DFT results

C2HO2NS2 in P21/c, monoclinic | r²SCAN+D4 | calculated density 1.90 g/cm³ | formation energy with respect to competing phases 140 meV/atom
Li2ZrV2O5 in P-1 | DFT (r2SCAN) | calculated density 4.94 g/cm³ | formation energy with respect to competing phases 42 meV/atom | cohesion energy 5.92 eV per atom
MoIrAl in F-43m, cubic | r²SCAN+D4 | calculated density 10.26 g/cm³ | formation energy with respect to competing phases 275 meV/atom | total DOS at the Fermi energy 0.12 per eV per atom
brizziite (sodium antimonate) | optB86b-vdW | calculated density 4.84 g/cm³ | formation energy with respect to competing phases -85 meV/atom; vs measured: density 4.95 g/cm³ (brizziite, calculated from X-ray cell)